Computed values

4H-SiC (No. 186), nearest-neighbor Si(C)–V(C) pair, 4H polytype, charge +1, spin 1/2, on the quasi-cubic site of C and the quasi-cubic site of C, about C1 symmetry, nucleus: Si with 2 C at 1.89 Å and 2 Si at 2.20 to 2.56 Å, 3.2 Å from the atom with the most spin | DFT-HSE06 | atomic spin population (Voronoi partitioning): 0.108 electrons | spin-up minus spin-down s occupation in the atom's PAW sphere: 0.021 electrons | spin-up minus spin-down p occupation in the atom's PAW sphere: 0.028 electrons | integrated d spin density inside the atomic PAW sphere: 0.014 electrons
amorphous InGaZnO4, O atom (bonded to 2 Ga and 1 Zn; 3.20 Å from the defect) at an O vacancy (charge 0; the missing O was bonded to 1 Ga and 2 Zn; nearest metals Zn at 1.8 Å, Zn at 2.4 Å, Ga at 3.5 Å, Zn at 3.6 Å and Zn at 3.6 Å) | LAK on r2SCAN geometries (remark: such values missed their lab check; a learned potential made the glass; it may ionize in a larger cell; includes a lasting rearrangement of the glass) | NQCC C_Q for ¹⁷O: 4.17 MHz
NbAs (I41md), free-standing 0.52 nm thick (100) film, 3 atomic layers, 300 K, current along [010] | DFT-r2SCAN (remark: not checked against measurements; magnetic here, unlike the bulk, perhaps spuriously) | Sharvin conductance per width G_Sh/W at a Fermi-level offset of -0.2 eV: 3.65 G₀/nm | Sharvin conductance per width G_Sh/W at a Fermi-level offset of -0.1 eV: 3.13 G₀/nm | Sharvin conductance per width G_Sh/W at a Fermi-level offset of +0.1 eV: 2.44 G₀/nm | Sharvin conductance per width G_Sh/W at a Fermi-level offset of +0.2 eV: 2.61 G₀/nm
MoO2I2 on Mo(110) | RPBE//rev-vdW-DF2 (remark: the same calculation in rev-vdW-DF2 missed its lab check) | adsorption energy E_ads (negative = bound): -4.01 eV | formation energy referenced to solid Mo and gas-phase HI, H2O and H2: -4.84 eV